TiBrI₂ (Ama2) was studied in HSE06+D3(BJ) (remark: doubtful: it includes the strain energy of another functional's geometry), where its formation enthalpy equals -1.38 eV atom⁻¹.